{"compound": "α-CaAlF5", "method": "r2SCAN", "volumetric mass density [g/cm³]": 2.95, "E_hull (compound itself excluded from the hull) [meV atom⁻¹]": 5, "crystal binding energy relative to isolated atoms [eV atom⁻¹]": 5.46}
{"compound": "HgFe12O13Cl12", "space_group": "#11", "method": "r2SCAN+U+rVV10", "volumetric mass density [g/cm³]": 3.51, "E_hull (compound itself excluded from the hull) [meV atom⁻¹]": 36}
{"compound": "DyCo3B2", "space_group": "#191", "method": "r2SCAN", "volumetric mass density [g/cm³]": 9.37, "E_hull (compound itself excluded from the hull) [meV atom⁻¹]": 26, "Fermi-level density of states [per eV per atom]": 0.35}
{"compound": "Ta2Au", "space_group": "#67", "method": "r2SCAN", "volumetric mass density [g/cm³]": 17.35, "E_hull (compound itself excluded from the hull) [meV atom⁻¹]": 96, "crystal binding energy relative to isolated atoms [eV atom⁻¹]": 6.49, "Fermi-level density of states [per eV per atom]": 0.90}
{"compound": "MnP-type FeP", "space_group": "Pnma", "system": "no spin", "method": "r2SCAN", "volumetric mass density [g/cm³]": 6.52, "crystal binding energy relative to isolated atoms [eV atom⁻¹]": 4.40, "Fermi-level density of states [per eV per atom]": 0.859, "lab value": "FeP (Pnma): density 6.24 g/cm³ (X-ray)"}
{"compound": "pyrite-type ZnO2", "method": "r2SCAN+rVV10", "volumetric mass density [g/cm³]": 5.65, "E_hull (compound itself excluded from the hull) [meV atom⁻¹]": 185, "crystal binding energy relative to isolated atoms [eV atom⁻¹]": 3.41, "lab value": "density 5.5 g/cm³ (298 K)"}
{"compound": "Rb6Ba3P4S16", "space_group": "#120", "method": "r2SCAN+rVV10", "volumetric mass density [g/cm³]": 3.14, "E_hull (compound itself excluded from the hull) [meV atom⁻¹]": 54, "crystal binding energy relative to isolated atoms [eV atom⁻¹]": 3.90}
{"compound": "Hg2CrO5", "space_group": "#11", "method": "r2SCAN+U", "volumetric mass density [g/cm³]": 7.00, "E_hull (compound itself excluded from the hull) [meV atom⁻¹]": 104}
{"compound": "Ba2AuO2Br", "space_group": "#71", "method": "r2SCAN+rVV10", "volumetric mass density [g/cm³]": 6.83, "crystal binding energy relative to isolated atoms [eV atom⁻¹]": 4.74}
{"compound": "Hf2N2Po", "space_group": "#194", "method": "r2SCAN+rVV10", "volumetric mass density [g/cm³]": 11.73, "E_hull (compound itself excluded from the hull) [meV atom⁻¹]": 74, "crystal binding energy relative to isolated atoms [eV atom⁻¹]": 6.62, "Fermi-level density of states [per eV per atom]": 0.15}
{"compound": "Sc2CCl2", "space_group": "#166", "method": "optB86b-vdW", "volumetric mass density [g/cm³]": 3.21, "E_hull (compound itself excluded from the hull) [meV atom⁻¹]": -44}
{"compound": "Sr2Ti2As2H3", "space_group": "#139", "method": "r2SCAN+rVV10", "volumetric mass density [g/cm³]": 4.62, "crystal binding energy relative to isolated atoms [eV atom⁻¹]": 3.96, "Fermi-level density of states [per eV per atom]": 0.233}
{"compound": "OsZn2H6", "space_group": "#225", "method": "r2SCAN", "volumetric mass density [g/cm³]": 7.88, "E_hull (compound itself excluded from the hull) [meV atom⁻¹]": 64, "crystal binding energy relative to isolated atoms [eV atom⁻¹]": 2.74}
{"compound": "wurtzite InP", "space_group": "P63mc", "method": "r2SCAN", "volumetric mass density [g/cm³]": 4.70, "E_hull (compound itself excluded from the hull) [meV atom⁻¹]": -277, "crystal binding energy relative to isolated atoms [eV atom⁻¹]": 3.27, "lab value": "InP (F-43m): cohesive energy 3.48 eV per atom; InP (zincblende, F-43m): density 4.78 g/cm³"}
{"compound": "β-TaON", "space_group": "#14", "method": "r2SCAN", "volumetric mass density [g/cm³]": 10.95, "E_hull (compound itself excluded from the hull) [meV atom⁻¹]": -53, "crystal binding energy relative to isolated atoms [eV atom⁻¹]": 7.37}
{"compound": "KBaFe2O6", "space_group": "R-3m", "method": "r2SCAN", "volumetric mass density [g/cm³]": 5.10, "E_hull (compound itself excluded from the hull) [meV atom⁻¹]": 15, "crystal binding energy relative to isolated atoms [eV atom⁻¹]": 4.80}
{"compound": "BaMg2Bi2", "space_group": "#164", "method": "r2SCAN+rVV10", "volumetric mass density [g/cm³]": 5.93, "E_hull (compound itself excluded from the hull) [meV atom⁻¹]": -98, "crystal binding energy relative to isolated atoms [eV atom⁻¹]": 2.98, "lab value": "density 5.95 g/cm³ (Al2CaSi2 type, X-ray density)"}
{"compound": "PuNiSi3", "space_group": "#10", "method": "r2SCAN", "volumetric mass density [g/cm³]": 7.80, "crystal binding energy relative to isolated atoms [eV atom⁻¹]": 4.97, "Fermi-level density of states [per eV per atom]": 0.588}
{"compound": "Al2(SeO3)3", "space_group": "#176", "method": "r2SCAN", "volumetric mass density [g/cm³]": 3.90, "crystal binding energy relative to isolated atoms [eV atom⁻¹]": 4.57}
{"compound": "NaNO2", "space_group": "#14", "method": "r2SCAN", "volumetric mass density [g/cm³]": 2.21, "crystal binding energy relative to isolated atoms [eV atom⁻¹]": 3.81, "lab value": "NaNO2 (β, Imm2): density 2.168 g/cm³ (298 K)"}
{"compound": "CsGdO2", "space_group": "#194", "method": "r2SCAN", "volumetric mass density [g/cm³]": 7.01, "E_hull (compound itself excluded from the hull) [meV atom⁻¹]": -51, "crystal binding energy relative to isolated atoms [eV atom⁻¹]": 5.41}
{"compound": "Mo6SbS8", "space_group": "#148", "method": "r2SCAN", "volumetric mass density [g/cm³]": 5.71, "E_hull (compound itself excluded from the hull) [meV atom⁻¹]": 88, "crystal binding energy relative to isolated atoms [eV atom⁻¹]": 4.70, "Fermi-level density of states [per eV per atom]": 0.46}
{"compound": "Rb2ZrO3", "space_group": "C2/m", "method": "r2SCAN", "volumetric mass density [g/cm³]": 5.04, "E_hull (compound itself excluded from the hull) [meV atom⁻¹]": 94, "crystal binding energy relative to isolated atoms [eV atom⁻¹]": 5.19}
{"compound": "SrRhGa", "space_group": "P4/nmm", "method": "r2SCAN", "volumetric mass density [g/cm³]": 6.02, "E_hull (compound itself excluded from the hull) [meV atom⁻¹]": -40, "crystal binding energy relative to isolated atoms [eV atom⁻¹]": 4.06, "Fermi-level density of states [per eV per atom]": 0.21}